When LSO (Lu2SiO5) is calculated with r2SCAN, the bulk modulus is 110 GPa. In the lab, it shows a bulk modulus of 135 GPa.
We ran r2SCAN+U on Ba2Zn2Ga2Cr7Sn2O22 (P-3m1) and found that its bulk modulus is 151 GPa.
When SrSn3Br8 (R-3m) is calculated with r2SCAN+rVV10, the bulk modulus is 17 GPa.
We ran r2SCAN on ScCoRh2Ga4 (R-3m) and found that its bulk modulus is 124 GPa.
When Ba3CaNb2O9 (P-3m1) is calculated with r2SCAN, the bulk modulus is 130 GPa.
We ran r2SCAN on Zr2Co2Si (Cmmm) and found that its bulk modulus is 122 GPa.
When Nb6Zn6N (Fd-3m) is calculated with r2SCAN, the bulk modulus is 174 GPa.
We ran r2SCAN on Co5Ni (Cm) and found that its bulk modulus is 225 GPa.
We ran r2SCAN on MgPdAl2 (Cmcm) and found that its bulk modulus is 96 GPa.
We ran r2SCAN on V12Rh3Si (Pmmm) and found that its bulk modulus is 227 GPa.
When CaLaAg4Si4 (P4/mmm) is calculated with r2SCAN, the bulk modulus is 91 GPa.
We ran r2SCAN on Hf2MoB6 (P6/mmm) and found that its bulk modulus is 269 GPa.
We ran r2SCAN on La5Au2C2 (Pbam) and found that its bulk modulus is 50 GPa.
When ScMoGe (Pnma) is calculated with r2SCAN, the bulk modulus is 143 GPa.
When VCo3 (Pm-3m) is calculated with r2SCAN, the bulk modulus is 223 GPa.
When Ca3MnN3 (P6_3/m) is calculated with r2SCAN, the bulk modulus is 88 GPa.